Computed values

HfO2 (space group Pca21), N on O's site next to Si on Hf's site, charge 0, spin 1/2, on the O site with 3 Hf at a mean 2.10 Å, about C1 symmetry, nucleus: O with 1 Si at 1.97 Å and 3 Hf at 2.14 to 2.30 Å, 2.64 Å from the atom with the most spin by PBEsol on HSE06 geometries (remark: this charge is never the stable one; the electron may be partly the host's own) => ¹⁷O Fermi contact term -6.95 MHz, anisotropic ¹⁷O hyperfine coupling constant b (A∥ = a + 2b) -4.68 MHz, ¹⁷O NQCC -1.71 MHz, atomic spin population (Voronoi partitioning) 0.028 electrons
Rh in place of one Ti atom 4.5 Å below the Si-terminated C49-TiSi2(021) surface, axes a < c < b by BEEF-vdW on rescaled rev-vdW-DF2 geometries (remark: the same calculation in rev-vdW-DF2 missed its lab check on pure metals; the real surface would probably be partly covered by its own adatoms) => substitution energy E_sub (Rh on the Ti site, elemental solid reference states) 1.68 eV
RuTi (space group #221), substitutional gold impurity at the ruthenium site by RPBE on r2SCAN geometries (remark: not checked against measurements) => defect formation energy of dissolved Au, chemical potentials fixed by bulk Au and bulk Ru 1.54 eV
amorphous GaZnO_x (Ga/Zn = 5/1), O atom (bonded to 3 Ga; 3.57 Å from the defect) at interstitial H (charge +1; as a hydroxyl; nearest metals Ga at 2.3 Å, Ga at 2.4 Å, Ga at 2.6 Å, Zn at 2.6 Å and Ga at 3.1 Å) by LAK on r2SCAN geometries (remark: such values missed their lab check; a learned potential made the glass) => ¹⁷O quadrupolar coupling constant C_Q 5.58 MHz
amorphous In-Ga-Zn oxide (In:Ga:Zn = 10:1:1), O atom (of a hydroxyl; neighbours In at 2.01 Å (which has 5 O), In at 2.16 Å (6 O), In at 2.49 Å (5 O); H at 1.043 Å; 1.04 Å from the defect) at interstitial H (charge +1; as a hydroxyl; nearest metals In at 2.5 Å, In at 2.6 Å, In at 2.6 Å, In at 2.7 Å and In at 3.2 Å), 1 eV broadening, energy scale calibrated to ZnO's measured peak by r2SCAN with a full core hole (remark: such values missed their lab check; a learned potential made the glass) => E_onset (O K-edge, σ = 0.25 Mb) 532.49 eV, normalized first moment of the O K-edge XAS spectrum over 528–548 eV 539.94 eV, O K-edge XAS peak position (1st of 2 peaks) 533.9 eV, energy position of oxygen K-edge XANES peak 2 of 2 541.0 eV
I-doped ZnO (P63mc, 1.39% of O sites substituted, 5.9×10²⁰ cm⁻³), periodic dopant array, charge state q = 0, cell fixed to the undoped r2SCAN lattice, local symmetry 3m by r²SCAN (remark: not checked against measurements) => mean nearest-neighbour distance of iodine 2.589 Å, minimum nearest-neighbor bond length d_min of I 2.573 Å, largest first-shell I–neighbor separation 2.636 Å, I off-centering distance 0.12 Å, average bond length of the replaced host atom before doping 1.973 Å
rutile GeO2, silicon-vacancy pair (Si_Ge–V_O), charge +1, spin 1/2, about C2v symmetry, nucleus: O with 3 Ge at 1.87 to 1.93 Å, 1.87 Å from the atom with the most spin by HSE (remark: this charge is never the stable one) => p-orbital spin population in the atom's PAW sphere 0.070 electrons
YAl3N4 (space group Cm), Rh on Y's site, an ordered alloy by HSE (remark: less sure for a partly filled d or f shell; the host's gap may be too narrow) => ε(1+/2+) − Ev 0.80 eV, Ec − ε(1+/2+) 2.93 eV, ε(0/1+) − Ev 1.71 eV, donor ionization energy (0/1+) 2.02 eV, acceptor ionization energy (1-/0) 2.38 eV, Ec − ε(1-/0) 1.35 eV
aqueous reaction H2O + H16Ge10O (SMILES [OH][Ge]12[GeH2][GeH]3[GeH2][GeH]([GeH2][GeH]([GeH2]3)[GeH2]1)[GeH2]2) → H18Ge10O2 (SMILES [OH][Ge]1([OH])[GeH2][GeH]2[GeH2][GeH]([GeH3])[GeH2][GeH]([GeH2]2)[GeH2]1), undissociated species, c = 1 mol/L, pure H2O as implicit solvent only by r2SCAN-D4/SMD//B3LYP-D4 (remark: checked against only a few measurements) => ΔG of reaction (25 °C) 25.7 kJ/mol
silicon-rich amorphous SiN:H containing 13 at.% hydrogen (modeled as Si52N56H16), reaction Si-Si + HCl → Si-Cl + H-Si of one molecule with one Si-Si bond, one 2.6-Å bond chosen because its product lies low, the Si under attack bonded to 2 N and 2 Si, the departing Si to 1 N and 3 Si at 109°, 112° and 126° to that bond by r2SCAN+rVV10 (remark: this method missed its lab check on reaction energies; the glass is a bond-switching model; the molecule splits at another bond first) => product-state energy with the free molecule plus empty glass as the zero of energy (negative = more stable) -0.99 eV
F/Si(100)-(2×1) with F-Si-Si-F dimers, etch step (*Si)2(*SiF)SiF + F2(g) → (*Si)(*SiF)SiF2 + *SiF (F2 breaking the Si-Si back bond; doped with P; P in place of a subsurface Si, two bonds from the site), cell area 1.18 nm² by rev-vdW-DF2//r2SCAN+rVV10 (remark: not checked against measurements; a state is metallic, and so sensitive to the k-mesh; for very heavy doping, and the dopant's effect is uncertain by about 0.1 eV) => reaction energy from separated reactants to product -6.75 eV
near-interface H_i at the In0.5Ga0.5As(110)/Al2O3 interface, 0.1 Å into the In0.5Ga0.5As from interface 2, the lower (110) face of In0.5Ga0.5As against Al2O3, bonded to 1 As at charge +1, bonded to 1 Ga at charge -1, Fermi level at the VBM of In0.5Ga0.5As, against H2 molecules by HSE (remark: one site in one model; its depth differs with its charge; not checked against measurements) => formation energy of the +1 charge state -0.03 eV
hexacoordinate site on the (100) face of ScF3, reaction Sc(NH3)* + 3 F* → Sc vacancy + ScF3(NH3)(g) at a top Sc atom (originally bonded to 6 F), 1.62 nm² supercell by HSE06-D3(BJ)//r2SCAN+rVV10 (remark: not checked against measurements; a state may be metastable; includes a rearrangement of the surface; the vacancy's form may be peculiar to r2SCAN+rVV10) => energy required for desorption of the etch product 4.88 eV
dissociation of adsorbed Co(CH2CHCH2)(CO)3 into adsorbed Co(CH2CHCH)(CO)3 and H on CH2CHCH2-precovered Co/Si-terminated CoSi(100) (2.6 CH2CHCH2/nm²), supercell area of 1.56 nm² by RPBE//rev-vdW-DF2 (remark: any barrier to entering the layer is left out) => transition-state energy referenced to the vapor-phase reactant 1.53 eV
reaction Cu(P(CH3)3)Cp(g) + Al(CH3)3(g) → Cu(s) + Al(CH3)2Cp(g) + P(CH3)3(g) + 1/2 C2H4(g) + 1/2 H2(g) by CCSD(T) with measured sublimation enthalpies => enthalpy of reaction at 298 K 0.48 eV
elementary step TiCl4(ads) + H(ads) → TiCl3(ads) + HCl(ads) on Al-terminated Al3Ti(110) at a precoverage of 17.1 H nm⁻², supercell area of 1.4 nm² by RPBE//rev-vdW-DF2 (remark: an adsorbed state may be short-lived; the barrier may be far too high, as the path may not begin at the reactant's lowest pose; the surface itself rearranges; the layer rearranges into a higher form than its reference, and a lower one may exist; the search may have missed a lower arrangement of the layer) => reaction barrier referenced to the separately adsorbed reactants 2.54 eV
polar orthorhombic ZrO2 (space group 29) with cation-site Nd at 6.25% and compensating O vacancies on 1.56% of the O sublattice, (111) thin film, in-plane biaxial strain 0%, one Zr30Nd2O63 quasirandom supercell, homogeneous ferroelectric switching with the path passing through the tetragonal polymorph by r²SCAN (remark: not checked against measurements) => ferroelectric switching barrier 39.9 meV per formula unit, energy of the switched state relative to the initial state, with the dopant sites unchanged 29.3 meV per formula unit, Psp (half the switching charge along c) 45.0 μC/cm²
GaAs (space group #216), substitutional Cu on the Ga site at the Ga core of the undissociated 60° dislocation, Burgers vector 1/2⟨110⟩, line along ⟨110⟩, glide plane (111), core structure: glide set, with a 5/7 ring and a single period, one defect per 16.0 Å of line by r²SCAN => distance between copper and its closest atom in the bulk, charge -2 2.35 Å, net charge on the copper atom from Löwdin population analysis, for the bulk defect with total charge -2 0.74 e
reaction AlH(N(CH3)2)2* → AlH(N(CH3)2)* + N(CH3)2* on Al-terminated D023-ZrAl3(110) by optB88-vdW//rev-vdW-DF2 (remark: the same calculation in rev-vdW-DF2 missed its lab check) => reaction barrier measured from the adsorbed reactant 0.89 eV, transition-state energy referenced to the vapor-phase reactant -2.13 eV
WZ Al0.67Sc0.33N(0001) between (0001)-oriented ruthenium plates with no voltage across them, 8 cation planes thick, ordered alloy with zigzag chains of the rarer cation, hcp Ru strained to fit the film, abrupt single-domain model, polarized from bottom to top, with one N moved from the film's outermost layer into the electrode at the top interface, one per 83 Å², neutral cell, planes counted from the interface that the polarization points away from by r2SCAN+rVV10 (remark: not checked against measurements) => local cation–anion polar displacement normal to the interface at cation plane 1 0.49 Å, local cation–anion polar displacement normal to the interface at cation plane 2 0.50 Å, local cation–anion polar displacement normal to the interface at cation plane 3 0.50 Å, local cation–anion polar displacement normal to the interface at cation plane 4 0.50 Å, local cation–anion polar displacement normal to the interface at cation plane 5 0.51 Å, local cation–anion polar displacement normal to the interface at cation plane 6 0.50 Å
clean (2×2)-reconstructed InN(000-1) with indium adatoms, reaction NH3(g) → NH2* + H* (dissociative adsorption; NH2 goes to the In adatom and H to the N rest atom) at an adatom and the nearest rest atom (bare In and bare N), 1.30 nm² supercell by r2SCAN+rVV10 (remark: this method missed its lab check on barriers) => energy barrier measured from the adsorbed state 0.15 eV, ΔE‡ measured from the infinitely separated reactants -1.02 eV, Ea,rev 1.43 eV
homogeneous gas reaction in which Ir(CH2CHCH2)(CO)2 oxidatively adds H2O to afford IrH(CH2CHCH2)(OH)(CO)2 by r2SCAN-D4//ωB97X-D3(BJ) (remark: the same calculation in ωB97M-V missed its lab check on activation energies) => enthalpy barrier at 298 K with respect to the free reactants on the singlet potential energy surface 118.5 kJ/mol
MgZn7Se8 (space group #216), substitutional calcium impurity at the zinc site, chemically ordered alloy, 4b site, 4 Se neighbors, mean bond length 2.47 Å by DD-RSH-CAM => shortest Ca–Se bond length, q = +2 2.77 Å, Δr(Ca) from the lattice site, q = +2 1.89 Å, shortest Ca–Se bond length, q = 0 2.73 Å, Δr(Ca) from the lattice site, q = 0 0.02 Å
rock salt AlN with B on 4.17% of the cation sites and Gd on 4.17% of the cation sites, stress-free, one quasi-random Al44B2Gd2N48 cell by r2SCAN+rVV10 => effective coordination number (ECN) of N 5.2, mean N bond length 1.972 Å